| Compound | Symmetry | Functional | Remark | Energy of mixing from ScInN2 and ScAlN2 in the Pmm2 structure [meV/atom] |
|---|---|---|---|---|
| In₂AlSc₃N₆ | Pmm2, No. 25 | LDA | doubtful: it includes the strain energy of another functional's geometry | 43.71 |